Simulation summary

With HSE06 hybrid DFT, we obtain for Te substituting for As in BeZnGe2As4 (I-42m) (1 in 16) a calculated largest Eg near the Fermi energy of 0.373 eV and a calculated electronic gap between occupied and empty levels of 0.000 eV.